Computed values

[Boltzmann equation in r2SCAN] tetragonal zinc silicon nitride (ZnSiN2) [I-42d], temperature: 300: average κL (r2SCAN, 300 K) = 54.2 W/mK, r2SCAN BTE phonon thermal conductivity κph in the direction of poorest heat conduction at 300 K = 52.30 W/mK, lattice thermal conductivity anisotropy ratio κ_max/κ_min at 300 K (BTE, r2SCAN) = 1.11, mean relative phonon linewidth at 300 K (BTE, r2SCAN) = 0.70 %, off-diagonal share of the lattice thermal conductivity at 300 K from r2SCAN Boltzmann transport = 0.34 %
[Boltzmann equation in r2SCAN] tetragonal Ge2IrO6 [P42/mnm], temperature: 300 (remark: without scattering by spins): average κL (r2SCAN, 300 K) = 32.9 W/mK, r2SCAN BTE phonon thermal conductivity κph in the direction of poorest heat conduction at 300 K = 30.03 W/mK, lattice thermal conductivity anisotropy ratio κ_max/κ_min at 300 K (BTE, r2SCAN) = 1.28
[Boltzmann equation in r2SCAN] orthorhombic ordered K0.75Li0.25Si [Pnma], temperature: 300: average κL (r2SCAN, 300 K) = 0.57 W/mK, r2SCAN BTE phonon thermal conductivity κph in the direction of poorest heat conduction at 300 K = 0.54 W/mK, lattice thermal conductivity anisotropy ratio κ_max/κ_min at 300 K (BTE, r2SCAN) = 1.10, mean relative phonon linewidth at 300 K (BTE, r2SCAN) = 4.90 %, off-diagonal share of the lattice thermal conductivity at 300 K from r2SCAN Boltzmann transport = 35.00 %
[Boltzmann equation in r2SCAN] ZnTcO3 [Pca21], temperature: 300 (remark: without scattering by spins): average κL (r2SCAN, 300 K) = 3.63 W/mK, r2SCAN BTE phonon thermal conductivity κph in the direction of poorest heat conduction at 300 K = 3.53 W/mK, lattice thermal conductivity anisotropy ratio κ_max/κ_min at 300 K (BTE, r2SCAN) = 1.08
[Boltzmann equation in r2SCAN] Tm3O4F [R-3m], temperature: 300: average κL (r2SCAN, 300 K) = 3.28 W/mK, mode-averaged phonon linewidth normalized by frequency at 300 K with the r2SCAN meta-GGA = 3.7 %, off-diagonal share of the lattice thermal conductivity at 300 K from r2SCAN Boltzmann transport = 30.91 %
[Boltzmann equation in r2SCAN] Mg4Ta2WO12 [R-3], temperature: 300: average κL (r2SCAN, 300 K) = 6.6 W/mK, r2SCAN BTE phonon thermal conductivity κph in the direction of poorest heat conduction at 300 K = 6.55 W/mK, lattice thermal conductivity anisotropy ratio κ_max/κ_min at 300 K (BTE, r2SCAN) = 1.04, mean relative phonon linewidth at 300 K (BTE, r2SCAN) = 1.66 %, off-diagonal share of the lattice thermal conductivity at 300 K from r2SCAN Boltzmann transport = 7.56 %
[Boltzmann equation in r2SCAN] monoclinic Sc5RbTe8 [C2/m], temperature: 300: average κL (r2SCAN, 300 K) = 0.62 W/mK, r2SCAN BTE phonon thermal conductivity κph in the direction of poorest heat conduction at 300 K = 0.39 W/mK, lattice thermal conductivity anisotropy ratio κ_max/κ_min at 300 K (BTE, r2SCAN) = 2.35, mean relative phonon linewidth at 300 K (BTE, r2SCAN) = 6.40 %, off-diagonal share of the lattice thermal conductivity at 300 K from r2SCAN Boltzmann transport = 24.00 %
[Boltzmann equation in r2SCAN] trigonal Rh2Al4O9 [P-3c1], temperature: 300: average κL (r2SCAN, 300 K) = 16.9 W/mK, r2SCAN BTE phonon thermal conductivity κph in the direction of poorest heat conduction at 300 K = 16.76 W/mK, lattice thermal conductivity anisotropy ratio κ_max/κ_min at 300 K (BTE, r2SCAN) = 1.03, mean relative phonon linewidth at 300 K (BTE, r2SCAN) = 0.83 %, off-diagonal share of the lattice thermal conductivity at 300 K from r2SCAN Boltzmann transport = 3.60 %